Calculated properties

Compound; Space group; System; Functional; Remark; Result
Sb on AlGaAs2 (001); -; -; r2SCAN with HSE06 band edges; "this method failed a lab check: a barrier's change between two contacts on one III–V crystal; this method failed a lab check: a barrier's change between two nitrides or other such compounds on Si or Ge"; "electron barrier 0.992 eV; hole barrier 0.748 eV"
Fm-3m TaC (100)/R-3c AlF3 (01-12) contact; -; -; r2SCAN+rVV10 with HSE06 band edges; this method failed a lab check: a barrier's change between two metals on one substrate; "electron barrier 1.31 eV; hole barrier 9.43 eV"
Pnma MoO3 (100) with a F-43m GaSb (110) overlayer, coincidence cell 2; -; -; r2SCAN+rVV10; -; "work of separation 0.440 J/m²; shortest distance across 1.84 Å; interface dipole -2.28 eV"
Fm-3m YSe (100)/P-3m1 Ce2N2Se (01-11) contact; -; -; r2SCAN+rVV10 with HSE06 band edges; this method failed a lab check: a barrier's change between two metals on one substrate; "electron barrier 0.540 eV; hole barrier 1.34 eV"
Fm-3m LuN(100) on P-4m2 AlInP2(100) [zincblende (110)]; -; -; r2SCAN+rVV10; -; "work of separation 0.829 J/m²; shortest distance across 1.95 Å; interface dipole -2.09 eV"
I-4 Cu2ZnSnS4 (001) with a P4/nmm CaHCl (001) overlayer, coincidence cell 2; -; -; r2SCAN+rVV10; -; "work of separation 0.440 J/m²; shortest distance across 2.60 Å; interface dipole -0.586 eV"
P63/mmc InSe (0001) with a Pnma IrGe (101) overlayer; -; -; r2SCAN+rVV10; this method failed a lab check: work of separation; work of separation 0.384 J/m²
R-3m B6P (10-11) with a Fm-3m Ir (100) overlayer, coincidence cell 3; -; -; r2SCAN+rVV10; this method failed a lab check: work of separation; work of separation 4.50 J/m²
P-62m Pd2Si (10-10)/Cmc21 Ag2GeS3 (100) contact; -; -; r2SCAN+rVV10 with HSE06 band edges; this method failed a lab check: a barrier's change between two metals on one substrate; "electron barrier 0.529 eV; hole barrier 1.09 eV"
Fm-3m RbCl(100) on P31c Si3N4(10-10); -; -; r2SCAN+rVV10; -; "work of separation 1.10 J/m²; shortest distance across 2.10 Å; interface dipole -1.18 eV"
Cmcm MgTi2O5 (001)/C2/c Al2Ge2O7 (100) interface; -; -; r2SCAN+rVV10 with HSE06 band edges; -; "valence offset (film less substrate) -0.181 eV; conduction offset (film less substrate) -1.39 eV"
P63/mmc CrSb(0001) on P63/mmc InSe(0001); -; -; r2SCAN+rVV10; -; "shortest distance across 2.63 Å; interface dipole -1.73 eV"
Pca21 ZrO2 (110)/Fm-3m GeTe (110) interface; -; -; r2SCAN+rVV10 with HSE06 band edges; -; "valence offset (film less substrate) -4.09 eV; conduction offset (film less substrate) 1.12 eV"
Cu2GaBSe4; I-4, #82; -; r2SCAN; -; "density 5.63 g/cm³; energy above competing phases 36 meV/atom; cohesive energy 3.74 eV/atom"
2D heterostructure PtO2/HfS3; -; -; HSE06 with r2SCAN's spin-orbit shift; -; "calculated lower sheet's gap 1.94 eV; calculated upper sheet's gap 3.43 eV"
Nb3Fe8Al; P3m1; -; r2SCAN; -; "density 7.79 g/cm³; energy above competing phases 42 meV/atom; cohesive energy 5.09 eV/atom; states at Fermi level 0.76 per eV per atom"
Fm-3m Rb2Se(111) on Cmcm Ta3N5(110); -; -; r2SCAN+rVV10 with HSE06 band edges; -; "valence offset (film less substrate) 0.0782 eV; conduction offset (film less substrate) 0.474 eV"
Fm-3m Pb (100)/Fm-3m SrSe (100) contact; -; -; r2SCAN+rVV10 with HSE06 band edges; this method failed a lab check: a barrier's change between two metals on one substrate; "electron barrier 1.16 eV; hole barrier 1.78 eV"
Fm-3m Al (100)/Cmc21 Bi2GeO5 (110) contact; -; -; r2SCAN+rVV10 with HSE06 band edges; this method failed a lab check: a barrier's change between two metals on one substrate; "electron barrier 0.107 eV; hole barrier 3.43 eV"
Pm-3m ScPt3 (100)/Cmc21 Bi2GeO5 (110) contact, coincidence cell 3; -; -; r2SCAN+rVV10 with HSE06 band edges; this method failed a lab check: a barrier's change between two metals on one substrate; "electron barrier 1.22 eV; hole barrier 2.31 eV"
P-4m2 AlInP2(100) [zincblende (110)] on P63/mmc K3As(10-10), fit 2; -; -; r2SCAN+rVV10; -; "work of separation 0.702 J/m²; shortest distance across 2.45 Å; interface dipole 2.15 eV"
Ia-3 La2O3 (110) with a Fm-3m Pb (110) overlayer; -; -; r2SCAN+rVV10; -; "shortest distance across 2.24 Å; interface dipole 1.85 eV"
Fd-3m Si (110) with a Pmc21 AlGaN2 (100) [wurtzite (11-20)] overlayer; -; -; r2SCAN+rVV10; -; "work of separation 2.60 J/m²; shortest distance across 1.79 Å; interface dipole -0.649 eV"
SnO2 (101)/Pt (111) interface; -; -; r2SCAN+rVV10 with HSE06 band edges; -; electron barrier 0.491 eV
P-3m1 CaMg2Sb2 (0001) with an I41/amd Zr9S2 (101) overlayer; -; -; r2SCAN+rVV10; -; "shortest distance across 2.57 Å; interface dipole 0.415 eV"
Fm-3m TaN (100) with a R-3m Ti5Al2C3 (0001) overlayer; -; -; r2SCAN+rVV10; -; "work of separation 3.79 J/m²; shortest distance across 2.03 Å; contact potential 1.74 eV"
YCu2Si2; I4/mmm; (103) surface; r2SCAN; -; surface energy 1.4 J/m2
Pnnm PtO2 (110) with a Fm-3m Au (100) overlayer; -; -; r2SCAN+rVV10; -; "shortest distance across 2.12 Å; interface dipole -2.13 eV"
CdIn2GeN4; Pmn21, #31; -; r2SCAN; -; bulk modulus 150 GPa
In on InAlAs2 (110); -; -; r2SCAN with HSE06 band edges; "this method failed a lab check: a barrier's change between two contacts on one III–V crystal; this method failed a lab check: a barrier's change between two nitrides or other such compounds on Si or Ge"; "electron barrier 0.703 eV; hole barrier 0.658 eV"
P-31m Ta2N (10-10) with a Fm-3m Pd (111) overlayer, coincidence cell 2; -; -; r2SCAN+rVV10; -; "work of separation 4.65 J/m²; shortest distance across 2.23 Å; contact potential 1.09 eV"
P63/mmc Ru(0001) on Fm-3m Rb2PtCl6(111); -; -; r2SCAN+rVV10; -; "shortest distance across 2.46 Å; interface dipole -0.289 eV"